{"formula": "AgTa", "sg": "Pm3̄m", "xc": "PBEsol", "ΔH_mix from the Im3̄m end members Ta and Ag [meV/atom]": 559.9}
{"formula": "TaAg3", "sg": "P4/mmm", "xc": "PBEsol", "remark": "doubtful: the cell and its end members may not have kept one structure", "ΔH_mix from the Im3̄m end members Ta and Ag [meV/atom]": 331.7}